alpha-alumina, interstitial Rh, μ_tot(q = 0) = 1 μB, μ_tot(q = -1) = 0 μB; HISS (remark: such values missed their lab check); vertical emission energy for radiative electron capture at charge state 0 0.71 eV; optical ionization energy (vertical) for electron detrapping from charge -1 4.83 eV; vertical emission energy for recombination of a valence band hole with the defect in charge state -1 4.61 eV; vertical photoionisation energy for hole release from charge state 0 8.74 eV
the gas-phase reaction Al(CH3CH(CH3)O)(CH3)2 + Si(NH2)4 → Al(NHSi(NH2)3)(CH3)2 + CH3CH(CH3)OH, second reactant: a molecular model of an amino group; surface modeled: silicon nitride; transition-state theory with Eckart tunneling on r2SCAN-D4//ωB97X-D3(BJ) (remark: not checked against measurements; overstated, as the saddle lies below the reactants); decadic logarithm of the reaction rate constant in cm³ per molecule per second at 100 °C in the high-pressure limit -10.8; decadic logarithm of the reaction rate constant in cm³ per molecule per second at 200 °C in the high-pressure limit -12.0; decadic logarithm of the reaction rate constant in cm³ per molecule per second at 300 °C in the high-pressure limit -12.7; decadic logarithm of the reaction rate constant in cm³ per molecule per second at 400 °C in the high-pressure limit -13.1
a-Si3N4 with 4.3 NH2/nm² and 4.3 NH/nm², dimethylbis(methylcyclopentadienyl)hafnium adsorbed on a full inhibitor layer of acetic acid (bound by AcOH + NH2* → C2H3O2* + NH3; 4.3 per nm²), 1.16 nm² of surface per supercell; optB88-vdW//r2SCAN+rVV10 (remark: not checked against measurements; one patch of a glass that a learned potential made; the slab has a lower form); non-dissociative adsorption energy (negative if bound) -1.21 eV
the reaction CH3CO* → CH3C* + O* on Mo(321); rev-vdW-DF2 (remark: not checked against measurements); reaction energy with each species adsorbed separately -1.53 eV